{"formula": "the reaction Ir(MeCp)(chd)* → Ir(chd)* + (MeCp)* on Ir(211) precovered with 7.7 CO per nm²", "case": "1.82 nm² cell, chd: 1,3-cyclohexadiene", "xc": "optB88-vdW//rev-vdW-DF2", "remark": "the same calculation in rev-vdW-DF2 missed its lab check on clean surfaces' barriers; it binds differently on the clean surface", "TS energy shift, covered minus clean surface, gas-referenced [eV]": 2.45}
{"formula": "Br/Pd(111) with 1.3 Br atoms nm⁻² adsorbed on the originally clean surface", "case": "reaction HBr(g) → Br(surface) + 1/2 H2(g), in-plane supercell area: 0.79 nm2", "xc": "r2SCAN+rVV10", "remark": "this method missed its lab check; its electronic state is in doubt; r2SCAN+rVV10's magnetism here may be an artefact", "avg. reaction energy, zero to current coverage [eV]": -1.62}
{"formula": "hydroxylated monoclinic HfO2(-111), with 2.3 terminal OH and 2.3 bridging OH per nm²", "case": "C atom (bonded to 3 H and O; C-O 1.39 Å) of intact adsorbed Ti(OMe)4, coverage 0.76 per nm²", "xc": "PBEsol ΔSCF on r2SCAN+rVV10 geometries", "remark": "not checked against measurements; a bond of the surface opens", "core-level C 1s binding-energy shift (relative to C bonded to 3 H and O in gaseous Ti(OMe)4) [eV]": 0.68}
{"formula": "(Ca, Zr) co-substituted perovskite BaTiO3 (1 Ca on Ba sites and 1 Zr on Ti sites per 8 formula units)", "case": "one SQS supercell relaxed to zero stress, R3m symmetry, apc ≤ bpc ≤ cpc, monodomain, fixed-strain response at T = 0 K", "xc": "r2SCAN+rVV10 with PBEsol's Born charges and ε∞", "remark": "this method missed its lab check; the cell is polar, so this may be a frozen ferroelectric's response", "εr along c between E = −1 and +1 MV/cm": 51.8, "ΔPc at 1 MV/cm (E ∥ c, stiffer sense) [μC/cm2]": 3.95, "charged energy density at 1 MV/cm along c, in the less polarisable sense [J/cm³]": 1.93, "polarization change ΔP from 0 to 1 MV/cm along the softer of the ±c directions [μC/cm2]": 5.04, "Wst at 1 MV/cm (field along the softer of ±c) [J/cm³]": 2.69}
{"formula": "monoclinic ZrO2", "sg": "P21/c", "case": "Ta on Zr's site next to interstitial H, in its lowest form at each charge", "xc": "r2SCAN meta-GGA", "remark": "the supercell may bias an open shell's anisotropy; not checked against measurements", "sensitivity of the defect formation energy to biaxial tensile strain in the (001) plane, charge state -1, electron chemical potential at the VBM [meV/%]": -63, "∂E_form/∂ε for [100] uniaxial loading with free lateral relaxation, tensile strain positive, charge -1, Fermi energy at the VBM [meV/%]": -52}
{"formula": "the product complex of the gas-phase ligand exchange RuF5 + SiH3N(CH3)2 → Ru(N(CH3)2)F4 + SiH3F", "case": "quartet", "xc": "ωB97M-V//ωB97X-D3(BJ)", "remark": "not checked against measurements", "298 K enthalpy referenced to the isolated reactants [kJ mol⁻¹]": -256.1}
{"formula": "bond scission in adsorbed CH2CH yielding C2H2* + H* on the Si/Ti-terminated (131) plane of the C54 polymorph of TiSi2 (Miller indices for a < b < c)", "xc": "harmonic transition-state theory on RPBE//rev-vdW-DF2", "decadic logarithm of the forward rate coefficient in s⁻¹ at 200 °C": 5.4, "decadic logarithm of the forward rate coefficient in s⁻¹ at 300 °C": 6.7, "decadic logarithm of the forward rate coefficient in s⁻¹ at 400 °C": 7.6, "lg(k_rev/s⁻¹) at 300 °C, site-normalised, unit coverages": 7.6}
{"formula": "Ti_3/hydroxylated α-Al2O3(0001) with 15.3 μ-OH per nm²", "case": "energetically lowest form found, including reactive binding to the surface", "xc": "r2SCAN+rVV10", "remark": "this method missed its lab check; includes the adatoms' reaction with the surface's H; it reacts with the surface, and a lower structure may well be missing", "energy released per atom when isolated adatoms aggregate into the cluster (positive if exothermic) [eV]": -0.94}
{"formula": "ferroelectric Pca2_1 Hf0.5Zr0.5O2(111) film sandwiched between Ru(0001) electrodes under short-circuit conditions", "case": "6 cation planes thick, ordered alloy, hcp Ru strained to fit the film, abrupt single-domain model, polarization counted from cubic fluorite, with Sc in place of all the outermost cations and 1/2 O removed for each outermost cation at its top interface, at the top electrode", "xc": "PBEsol on r2SCAN+rVV10 geometries", "remark": "the same calculation in r2SCAN+rVV10 missed its lab check; includes any change in the interface's bonding", "change in electron barrier height on polarisation reversal (pointing away from the electrode minus towards it) [eV]": 0.04}
{"formula": "rupture of the Ti–O linkage of Ti(OSiH3)2(OH)–OSiH3 (a molecular model of titanium silicate) on reaction with H3PO4 in water", "case": "extra explicit waters: 3, etchant: 1 M, path: new group binds to the metal first", "xc": "ωB97M-V/SMD//B3LYP-D4", "remark": "this method missed its lab check; no saddle was found, so a constrained structure stands in for it; includes the metal's uptake of water; the metal may hold too few waters; forms with a further bridge, which can be much lower, were left out", "electronic energy of TS3 (Ti-O bond cleavage) relative to the separated reactants [kJ mol⁻¹]": -52.0}
{"formula": "non-crystalline In-Ga oxide of metal composition In:Ga = 1:5", "case": "O atom (bonded to 3 Ga; 3.16 Å from the defect) at an O vacancy holding one H (charge +1; as H on metal; the missing O was bonded to 4 Ga; nearest metals Ga at 1.9 Å, Ga at 2.2 Å, Ga at 2.3 Å, Ga at 2.5 Å and Ga at 3.3 Å)", "xc": "HSE06 on r2SCAN geometries", "remark": "such values missed their lab check; a learned potential made the glass", "¹⁷O quadrupolar coupling constant C_Q [MHz]": 4.48}
{"formula": "HfZrO4", "sg": "Pc", "case": "C on O's site next to Y on Zr's site, polar orthorhombic phase, Hf and Zr in alternate (001) planes, charge +2, at a 4-fold site of O, C1 symmetry, local vibrational mode: the highest of 2", "xc": "HSE06 at r2SCAN's lattice", "remark": "its lab check passed, but had no case like this", "mode frequency (harmonic) [cm-1]": 1102}
{"formula": "a-InGaZnO (In:Ga:Zn = 2:1:3)", "case": "O atom (bonded to 4 In; 4.00 Å from the defect) at an O vacancy (charge 0; the missing O was bonded to 3 In and 1 Zn; nearest metals In at 1.9 Å, Zn at 2.3 Å, In at 2.4 Å, In at 2.5 Å and Zn at 2.8 Å)", "xc": "r2SCAN meta-GGA", "remark": "not checked against measurements; a learned potential made the glass; it may ionize in a larger cell; with the core hole its sign may differ", "initial-state ΔBE(O 1s) vs. the O mean in the defect-free film [eV]": -0.11, "initial-state O 1s core-level binding energy shift relative to the same atom in the defect-free structure [eV]": -0.17}
{"formula": "the gas-phase dissociative electron attachment e⁻ + SiI(OMe)3 → SiI(OMe)2⁻ + OCH3", "xc": "CCSD(T)//ωB97X-D3(BJ)", "remark": "not checked against measurements", "thermochemical onset at 0 K [eV]": 2.80}
{"formula": "Nb", "sg": "Im-3m, #229", "case": "solute Ag atoms", "xc": "r2SCAN meta-GGA", "remark": "this method missed its lab check on differences between solutes", "equilibrium vacancy-mechanism diffusion activation energy Q, measured from its lowest-energy site [eV]": 3.50}
{"formula": "hexagonal wurtzite Al0.75Y0.25N(0001) slab between the N-terminated (111) surfaces of two HfN electrodes shorted together", "case": "single-domain film of 8 cation layers, zigzag-chain ordering of the minority cation, abrupt interfaces, rocksalt HfN coherently strained to the film", "xc": "r2SCAN+rVV10", "remark": "this method missed its lab check; an electrode reconstructed; includes any change in the interface's bonding", "change in electron barrier height on polarisation reversal (pointing away from the electrode minus towards it) [eV]": 0.80, "eff. screening length [angstrom]": 0.032}
{"formula": "non-crystalline Ga-Zn oxide of metal composition Ga:Zn = 2:1", "case": "O atom (bonded to 2 Ga and 1 Zn; 3.94 Å from the defect) at an O vacancy with one H 2.6 Å away (charge -1; as H on metal; the missing O was bonded to 3 Ga; the metals nearest to the vacant site are Ga at 1.4 Å, Ga at 1.6 Å, Ga at 2.2 Å, Ga at 3.4 Å and Zn at 3.4 Å)", "xc": "LAK on r2SCAN geometries", "remark": "such values missed their lab check; a learned potential made the glass; metals trap two of the electrons; the sign means little, as η is near 1", "¹⁷O quadrupolar coupling constant C_Q [MHz]": -3.79}
{"formula": "reaction AlCpI* → Al(Cp)* + I* on Al-terminated Ni2Al3(10-11)", "xc": "harmonic transition-state theory on RPBE//rev-vdW-DF2", "decadic logarithm of the forward rate coefficient in s⁻¹ at 200 °C": 11.6, "decadic logarithm of the forward rate coefficient in s⁻¹ at 300 °C": 11.7, "decadic logarithm of the forward rate coefficient in s⁻¹ at 400 °C": 11.8, "lg(k_rev/s⁻¹) at 300 °C, site-normalised, unit coverages": 3.5}
{"formula": "β-Si3N4(0001) with 6.0 NH2 and 6.0 NH per nm²", "case": "band of the symmetric N-H stretch of weakly hydrogen-bonded NH2 bonded to Si (one mode per cell) at the reacting site after the step N-H* + N-HfCl3* → (N)2HfCl2* + HCl (earlier: HfCl4 binds at N-H and loses Cl as HCl), 1.5 nm² cell", "xc": "r2SCAN+rVV10", "remark": "such values missed their lab check in r2SCAN+rVV10; the product may have lower forms", "harmonic normal-mode frequency [cm-1]": 3551, "ν̃_harm with H replaced by ²H [cm-1]": 2569}
{"formula": "a-InGaZnO (In:Ga:Zn = 1:3:6)", "case": "In atom (neighbours O at 2.09, 2.09, 2.16, 2.24, 2.24 and 2.29 Å; nearest metal Ga at 3.02 Å; 4.97 Å from the defect) at an O vacancy with one H 2.3 Å away (charge 0; as H on metal; the missing O was bonded to 1 Ga and 2 Zn; the metals nearest to the vacant site are Ga at 1.7 Å, Zn at 1.8 Å, Zn at 2.2 Å, Zn at 2.6 Å and Ga at 3.2 Å)", "xc": "HSE06 on r2SCAN geometries", "remark": "not checked against measurements; a learned potential made the glass; this method's Ga and In couplings were 30 to 70% too small in two measured radicals; the isotropic part lacks core polarization; this form is never the stable one in HSE06", "A_iso(¹¹⁵In) [MHz]": 87.0, "¹¹⁵In HFCC (smallest-magnitude principal component) [MHz]": 84.0, "principal hyperfine parameter Aii of ¹¹⁵In (second largest in magnitude) [MHz]": 84.0, "principal hyperfine parameter Aii of ¹¹⁵In (largest in magnitude) [MHz]": 92.0}
{"formula": "rutile TiO2", "sg": "P42/mnm", "case": "vacancy of Ti, net spin 2 μB at charge 0 and 1 μB at charge -1", "xc": "r2SCAN meta-GGA", "remark": "one charge is never the lowest (negative U); depends on the cell's size; the host also self-traps holes; such energies were too low in their lab check", "vertical optical ionization energy, hole to the valence band, initial charge state 0 [eV]": 2.05}
{"formula": "antipolar orthorhombic (Pbca) Hf0.5Zr0.5O2 doped with 12.5 cat.% Eu, charge-compensated by oxygen vacancies on 3.12% of the O sites", "case": "cell and ions relaxed to zero stress, single Hf14Zr14Eu4O62 SQS cell", "xc": "r2SCAN+rVV10", "remark": "not checked against measurements", "energy relative to the polar o-phase (Pca2_1) [meV per formula unit]": -1.5}
{"formula": "gaseous SnCl3(OAc)", "case": "name: (acetato)trichlorotin", "xc": "G0W0@ωB97X-D3(BJ)//ωB97X-D3(BJ)", "ionization energy of occupied level 1, counted from the highest, degenerate levels grouped [eV]": 11.8}
{"formula": "Si(111) slab bearing a single chemisorbed OH on every top-layer atom", "case": "band of the Si-O stretch of OH bonded to Si (mixed with the bend of OH bonded to Si; motion of the slab's own bonds; 5 modes per cell) at the reacting site after the step O-H* + HfCl4 → O-HfCl3* + HCl, slab model with a cell area of 1.2 nm²", "xc": "r2SCAN+rVV10", "remark": "an idealized termination; the product may have lower forms", "harmonic vibrational frequency (intensity-weighted average) [cm-1]": 817, "ν̃_harm with H replaced by ²H [cm-1]": 841}
{"formula": "α-In2Se3-type monolayer In2SSe2 (Se-In-S-In-Se, bottom to top)", "case": "optimized from a polar initial structure, lower metal tetrahedrally and upper metal octahedrally coordinated", "xc": "r2SCAN meta-GGA", "remark": "not checked against measurements", "lattice parameter [angstrom]": 4.011, "distance between the top and bottom atomic planes [angstrom]": 6.55, "height of the middle anion above the metals' mean [angstrom]": 0.399, "P_2D (out of plane, positive upward) [pC/m]": -13.10, "vacuum-to-vacuum electrostatic potential step (top minus bottom) [V]": -1.479}
{"formula": "polar orthorhombic (Pca21) HfO2 with Ce on 12.5% of the cation sites", "case": "clamped to the polar phase's (001) plane at 0% biaxial strain, in its own lowest orientation, one quasi-random Hf28Ce4O64 cell", "xc": "r2SCAN+rVV10", "cell volume normalised by the number of cation sites [Å3]": 34.14, "σin-plane, mean (+ tensile, − compressive) [GPa]": 0.0}
{"formula": "PbTiO3 in its perovskite form", "case": "(111) film, ε_biax = 0%, Cm, pseudocubic axes ordered a ≤ b ≤ c", "xc": "DFT-LDA", "remark": "the same calculation in r2SCAN+rVV10 missed its lab check; the cell is polar, so this may be a frozen ferroelectric's response; r2SCAN+rVV10 missed a lab check of how strain shifts anatase's soft mode", "soft-mode wavenumber along a [cm-1]": 49, "b-axis soft-mode frequency [cm-1]": 49, "frequency of the c-polarised soft phonon [cm-1]": 58, "soft-mode fraction of the ionic dielectric constant along a": 0.53, "soft-mode share of the b-axis lattice permittivity": 0.53, "relative contribution of the soft mode to the lattice dielectric constant along c": 0.26}
{"formula": "the reaction Ru(CH2CHCH2)2* → Ru(CH2CHCH2)* + CH2CHCH2* on Ru(0001)", "xc": "harmonic transition-state theory on RPBE//rev-vdW-DF2", "remark": "close to its periodic image, so may depend on the cell's size", "decadic logarithm of the forward rate coefficient in s⁻¹ at 200 °C": 8.8, "decadic logarithm of the forward rate coefficient in s⁻¹ at 300 °C": 9.6, "decadic logarithm of the forward rate coefficient in s⁻¹ at 400 °C": 10.1, "lg(k_rev/s⁻¹) at 300 °C, site-normalised, unit coverages": 3.9}
{"formula": "free-standing monolayer 1H-MoSe2 with a vacancy of one Mo and three of its Se neighbours (cut from the upper face)", "case": "77 sheet atoms per periodic cell", "xc": "r2SCAN+rVV10", "remark": "the defect has reconstructed, with an atom moved to another site", "magnetic moment from the integrated net spin density [μ_B]": 0.00, "radius of the widest straight channel through the sheet (to the nuclei) [Å]": 1.81, "largest displacement of an atom as the defect relaxes [Å]": 2.61}
{"formula": "hydroxylated rutile SnO2(110) with 4.7 terminal and 4.7 bridging OH per nm²", "case": "surface O atom (bonded to 2 Sn, and to Sn of the adsorbate; 0.6 Å below the adsorbate-free surface's top heavy atom) beside the adsorbed product of the step (O)2Sn(NMe2)2* + H2O → (O)2Sn(NMe2)(OH)* + HNMe2 (earlier: Sn(NMe2)4 binds at O-H and loses NMe2 as HNMe2, then the grafted group loses NMe2 as HNMe2 to another O-H), areal coverage of 0.78 per square nanometer", "xc": "r2SCAN ΔSCF on r2SCAN+rVV10 geometries", "remark": "its lab check passed, but had no case like this; one NMe2 had taken a further hydrogen beforehand, which the equation doesn't show; the product may have lower forms", "O 1s core ionization energy (relative to the vacuum level of the surface with no adsorbate, calibrated using one experimental peak) [eV]": 536.16, "O 1s BE shift from the substrate signal [eV]": 0.16, "initial-state O 1s chemical shift referenced to the substrate signal [eV]": 0.21, "final-state term of ΔEB(O 1s) relative to the substrate peak [eV]": -0.05}
{"formula": "amorphous In-Ga-Zn oxide (In:Ga:Zn = 1:4:1)", "case": "Ga atom (with a share of the trapped electrons; neighbours O at 1.88, 1.93 and 2.01 Å; nearest metal Zn at 2.54 Å; 1.52 Å from the defect) at an O vacancy (charge 0; the missing O was bonded to 1 In, 2 Ga and 1 Zn; nearest metals Ga at 1.5 Å, Zn at 1.8 Å, In at 2.3 Å, Ga at 2.8 Å and Zn at 3.1 Å)", "xc": "r2SCAN meta-GGA", "remark": "a learned potential made the glass", "additional s electron count in the atom's sphere compared with its defect-free value": 0.18}
{"formula": "aqueous cleavage of the Si-B bond of SiH2(OH)-BH3⁻ (a cluster model of boron-doped silicon) by HF with H3O⁺", "case": "with 3 extra waters treated explicitly, 1 mol L⁻¹ preassembled etchant, direct pathway involving no adduct", "xc": "ωB97M-V/C-PCM//B3LYP-D4", "remark": "this method missed its lab check", "ΔG(separated reactants → reactant complex) at 25 °C [kJ mol⁻¹]": -10.2, "G(TS1) − G(separated reactants) for H transfer at 25 °C [kJ mol⁻¹]": 51.2, "Gibbs energy change on forming the intermediate (bond not yet broken) from the isolated reactants at 25 °C [kJ mol⁻¹]": -25.8, "Gibbs energy of the second transition state relative to the separated reactants (Si-F forms, Si-B breaks and 2 H transfers, 25 °C) [kJ/mol]": -23.1, "Gibbs free energy of the product complex relative to the separated reactants at 25 °C [kJ mol⁻¹]": -111.7}